- AlN, P at the N position: DFT (r2SCAN) (remark: this charge state isn't settled) local moment on the P atom (charge +3, in its PAW sphere) 0.27 μB, local moment on the P atom (charge +1, in its PAW sphere) 0.26 μB
- α-Al2O3 (R-3c), P interstitial: DFT (r2SCAN) (remark: the spin is unsure; a lower state may be missing) local moment on the P atom (charge +4, in its PAW sphere) 0.34 μB